1. TaRh5 in Cmmm, -0.5% (010) biaxial strain: DFT (PBEsol) volume 14.0 Å³/atom